| crystal | space group | system | experiment | method | remark | surface energy [J/m²] |
|---|---|---|---|---|---|---|
| SrAg2 | Imma | (110) surface, 4.0 Å film | - | GGA-PBE | doubtful: it includes the strain energy of another functional's geometry | 0.86 |
| rhodium | - | (111) facet, d_slab = 19.7 Å | - | GGA-PBE | - | 2.04 |
| Sc₂InN₃ | Immm | (010) facet, d_slab = 4.6 Å | - | GGA-PBE | - | 0.91 |
| nickel monosilicide | Pmmn | (010) facet, d_slab = 6.5 Å | - | PET-OMat-S (machine-learned potential) | - | 1.68 |
| LaScTe | P4/nmm | (100) surface, 8.9 Å film | - | r²SCAN | - | 0.87 |
| rock-salt ZrN | Fm-3m | (001) surface, 9.2 Å film | - | SevenNet-l3i5 (machine-learned potential) | - | 1.17 |
| ZrTi2N3 | I4/mmm | (110) surface, 8.7 Å film | - | GGA-PBEsol | - | 1.45 |
| HfSe | P-6m2 | (11-20) surface, 7.0 Å film | - | r²SCAN | - | 1.54 |
| alpha-alumina | R-3c | (0001) facet, d_slab = 6.6 Å | Al2O3 (R-3c): mean surface energy = 1 J/m² (from equilibrium with liquid nickel, sessile drop) | GGA-PBEsol | doubtful: it includes the strain energy of another functional's geometry | 1.64 |
| zinc-blende InSb | F-43m | (110) surface, 9.4 Å film | - | PBE+D3 | - | 0.52 |
| CdSe₂O₅ | C2/c | (001) facet, d_slab = 7.8 Å | - | PBEsol+D3 | doubtful: it includes the strain energy of another functional's geometry | 0.44 |
| CdMnS₂ | Pmn2₁ | (100) facet, d_slab = 6.1 Å | - | GGA-PBEsol | doubtful: it includes the strain energy of another functional's geometry | 0.56 |
| LaAu | Pm-3m | (110) facet, d_slab = 10.5 Å | - | GGA-PBEsol | - | 0.79 |
| InGaS₃ | Cm | (010) facet, d_slab = 5.7 Å | - | GGA-PBEsol | doubtful: it includes the strain energy of another functional's geometry | 0.24 |
| magnesium metasilicate | C2/m | (001) facet, d_slab = 16.7 Å | - | MACE-MPA-0 (machine-learned potential) | - | 1.38 |
| ordered Sc₀.₂₅Al₀.₇₅N | P3m1 | (11-20) facet, d_slab = 8.0 Å | - | GGA-PBEsol | - | 1.85 |
| Co₂Cu | I4/mmm | (110) facet, d_slab = 5.4 Å | - | GGA-PBE | - | 2.07 |
| HfZr | R-3m | (10-10) surface, 3.6 Å film | - | PET-OMAD-S (machine-learned potential) | - | 1.58 |
| silver chromium disulfide | R3m | (11-20) facet, d_slab = 3.5 Å | - | r²SCAN | doubtful: it includes the strain energy of another functional's geometry | 0.57 |
| L10 NiPt | P4/mmm | (110) facet, d_slab = 3.8 Å | - | WC | doubtful: it includes the strain energy of another functional's geometry | 2.59 |
| ordered NiGe₀.₅Si₀.₅ | Pmc2₁ | (010) facet, d_slab = 11.3 Å | - | GGA-PBEsol | - | 2.24 |
| Mn3Pt | P63/mmc | (10-10) surface, 8.9 Å film | - | PET-OMat-S (machine-learned potential) | - | 2.30 |
| α-quartz silica | - | (0001) facet, d_slab = 5.4 Å | SiO2 (quartz, P3121): mean surface energy = 0.78 J/m² (powder) | MACE-MPA-0 (machine-learned potential) | - | 2.20 |
| full-Heusler NbFe₂Al | Fm-3m | (110) facet, d_slab = 8.4 Å | - | GGA-PBE | doubtful | 2.64 |